When MgZr (100) (space group P4/nmm) (9.2 Å film) is calculated with r2SCAN, the specific surface energy is 1.48 J/m2. When a substitutional tantalum impurity at the indium site (Ta_In) in delafossite AgInO2 (space group R-3m) (1 in 7) is calculated with r2SCAN, the substitution energy E_sub is -2.12 eV. When a substitutional gallium impurity at the silicon site (Ga_Si) (site 2 of 3) in Ca2Ir3PtSi4 (space group C222) (1 in 12) is calculated with r2SCAN+SOC (remark: doubtful: it includes the strain energy of another functional's geometry), the substitution energy E_sub is 0.45 eV. We ran HSE06 on ordered In0.5Ga0.5P0.75As0.25 (010) (space group Cm) (10.1 Å film) and found that its ionization potential is 5.65 eV.